{"formula": "CS2", "sg": "Cmce", "case": "at 2 GPa", "xc": "r2SCAN-L", "median optical transition energy [eV]": 4.078}
{"formula": "ZnBi₂O₆", "sg": "No. 58", "case": "on the lattice of NiBi2O6", "xc": "PBEsol", "median optical transition energy [eV]": 1.513}
{"formula": "Ga₂SeSTe", "sg": "No. 9", "case": "+1.5% shear strain between [010] and [001]", "xc": "LDA", "median optical transition energy [eV]": 4.610}
{"formula": "K3Ag3SbAs", "sg": "R3m", "case": "at 3 GPa", "xc": "PBEsol", "median optical transition energy [eV]": 2.591}
{"formula": "WSBr₄", "sg": "No. 2", "case": "on the lattice of WSCl4", "xc": "r2SCAN+rVV10", "median optical transition energy [eV]": 3.299}
{"formula": "AgAlO2", "sg": "P63/mmc", "case": "-1.2% biaxial strain in the (11-20) plane", "xc": "r2SCAN", "median optical transition energy [eV]": 5.491, "E(ε) − E(0) [meV/atom]": 4.758, "avg. in-plane stress (+ = tension) [GPa]": -5.616}
{"formula": "NaBrF2", "sg": "R-3m", "case": "-3.6% biaxial strain in the (0001) plane, other dimensions held", "xc": "PBEsol", "median optical transition energy [eV]": 7.868, "E(ε) − E(0) [meV/atom]": 10.42, "avg. in-plane stress (+ = tension) [GPa]": -2.337}
{"formula": "cinnabar-type HgTe", "case": "-2.4% uniaxial strain along [0001]", "xc": "PBEsol", "median optical transition energy [eV]": 2.195, "E(ε) − E(0) [meV/atom]": 1.914, "uniaxial stress (tension positive) [GPa]": -0.831}
{"formula": "AgBC₄N₄", "sg": "No. 215", "xc": "r2SCAN", "median optical transition energy [eV]": 8.192}
{"formula": "InSbP2O8", "sg": "C2/m", "xc": "HSE06", "median optical transition energy [eV]": 11.46}
{"formula": "CuAlSnSe₄", "sg": "No. 82", "xc": "PBEsol", "median optical transition energy [eV]": 3.541}
{"formula": "Lu₂S₃", "sg": "No. 70", "xc": "r2SCAN", "median optical transition energy [eV]": 6.349}